First-principles data

According to an NMR calculation (GIPAW in r2SCAN-L), Cu2F3NaS2Si (P-4, no. 81) (element: Si) has a max. shielding span Ω(²⁹Si) of 38 ppm.